1. gas-phase ion-pair formation e⁻ + WF6(NHMe2) → WF5(NHMe2)⁺ + F⁻ + e⁻: ωB97M-V//ωB97X-D3(BJ) (remark: not checked against measurements) thermodynamic energy threshold E<sub>thr</sub> at 0 K 8.45 eV
2. gas-phase dissociative electron attachment e⁻ + SiMe2I → SiMe2⁻ + I: ωB97M-V//ωB97X-D3(BJ) (remark: not checked against measurements) thermodynamic energy threshold E<sub>thr</sub> at 0 K 1.84 eV